Hf4Co7Ge6 in Im-3m, +1.5% biaxial strain in the (110) plane, other dimensions held; PET-OMat-S (machine-learned potential); E(ε) − E(0) 7.966 meV atom⁻¹; mean in-plane normal stress in the tension-positive convention 5.771 GPa
BST50 in I4mm, -1.2% biaxial strain parallel to (001); rigid-ion Morse (force field) (remark: doubtful); E(ε) − E(0) 2.659 meV atom⁻¹; mean in-plane normal stress in the tension-positive convention -2.907 GPa